Simulation summary

* AlN, Tc incorporated on the Al sublattice, charge -2, spin 2, about Cs symmetry, nucleus: Al with 4 N at 1.81 to 1.92 Å, 3.27 Å from the atom with the most spin, mean of 2 alike: PBEsol on HSE06 geometries ²⁷Al quadrupolar coupling constant -6.46 MHz, atomic spin population (Voronoi partitioning) 0.027 electrons
* corundum (Al2O3), Ni in an interstitial position, charge +3, spin 1/2, about Ci symmetry, nucleus: Al with 6 O at 1.80 to 2.12 Å, 2.85 Å from the atom with the most spin, mean of 2 alike: r2SCAN on HSE06 geometries ²⁷Al quadrupolar coupling constant 2.92 MHz, atomic spin population (Voronoi partitioning) -0.001 electrons